We ran optB88-vdW//rev-vdW-DF2 on the reaction Ru(cymene)(chd)* → Ru(cyclo[CH2CHCHCHCHCH])(cymene)* + H* on Ru(0001) precovered with 0.6 cymene per nm² (1.59 nm² cell, chd: 1,3-cyclohexadiene, cymene: p-cymene) (remark: the same calculation in rev-vdW-DF2 missed its lab check on clean surfaces' barriers; any barrier to entering the layer is left out) and found that its energy of the activated complex relative to the reactant in the gas phase is -0.85 eV.
When gaseous Ru(NH2) (name: amidoruthenium) is calculated with ωB97M-V//ωB97X-D3(BJ), the energy of the relaxed cation relative to the cation at the neutral geometry is 0.00 eV.
When SiH2N(CH3)2* ⟶ SiHN(CH3)2* + H* at the Si-terminated (011) facet of RhSi (MnP structure type, lattice constants b < a < c) is calculated with rev-vdW-DF2, the breaking Si-H bond distance at the TS is 2.78 Å, the imaginary frequency of the transition state (magnitude, rigid slab) is 161 cm^-1, the net Bader charge on the adsorbate in the activated complex is -0.04 e and the ZPVE correction to the forward barrier height is -0.07 eV.
We ran LAK on r2SCAN geometries on an O atom (bonded to 2 In and 2 Zn; 2.37 Å from the defect) at an O vacancy holding one H (charge -1; as H on metal; the missing O was bonded to 4 In; nearest metals In at 2.2 Å, In at 2.4 Å, In at 2.5 Å, In at 2.6 Å and In at 2.6 Å) in amorphous In-Ga-Zn-O (In:Ga:Zn = 10:1:1) (remark: such values missed their lab check; a learned potential made the glass; it may ionize in a larger cell; metals trap two of the electrons, and in HSE06 such forms are almost never as stable as charge +1) and found that its ¹⁷O quadrupole coupling C_Q (eQV_zz/h) is 2.30 MHz.
We ran LAK + Boltzmann transport with a constant mean free path on B2 ruthenium aluminide (r2SCAN-optimized geometry) (remark: not checked against measurements) and found that its three-axis-averaged transverse orbital Δρ/ρ(0) at Bℓ = 100 T nm (ℓ the mean free path) is 0.51 %, its three-axis-averaged transverse orbital Δρ/ρ(0) at Bℓ = 1000 T nm (ℓ the mean free path) is 14 %, its longitudinal orbital magnetoresistance Δρ/ρ at Bℓ = 100 T nm, averaged over three axes is 0.13 % and its longitudinal orbital magnetoresistance Δρ/ρ at Bℓ = 1000 T nm, averaged over three axes is 2.4 %.
When a free-standing (100) slab of monoclinic (P21/c) ZrO2 with 6 cation layers (NH3 uptake: 1 per 28 Å² per face) is calculated with one-shot HSE06 on r2SCAN+rVV10 orbitals and geometries (remark: not checked against measurements), the surface energy σ (mean of both faces, relative to the crystal and free NH3 at 0 K) is 0.87 J m⁻², the total energy referenced to the bulk monoclinic (P21/c) crystal and isolated NH3 molecules at T = 0 K is 249.5 meV per cation and the energy of adsorption on the initially bare film, per NH3 (negative when energetically favoured) is -1.315 eV.
We ran r2SCAN with HSE06 band edges on C(O) in magnesium oxide and found that its highest stable defect charge state is 4 e and its lowest value of q among the stable charge states is -2 e.
We ran r2SCAN-D4//ωB97X-D3(BJ) on the gas-phase dissociative ionization e⁻ + TaCl4(dmp) → TaCl4⁺ + dmp + 2 e⁻ (dmp: 3-dimethylaminopropyl) (remark: not checked against measurements) and found that its thermochemical threshold at 0 K is 10.04 eV.